DFT results

Compound & Symmetry & Case & Functional & Result \\
\hline
ZnSiN$_2$ & No. 160 & shear strain of +4.5% between the [1$\bar{1}$00] and [0001] directions & MS1 & energy relative to the unstrained cell 5.050 meV/atom; shear stress 3.294 GPa \\
Cd3ZnS4 & R3m & - & r2SCAN meta-GGA & computed smallest direct gap 1.645 eV \\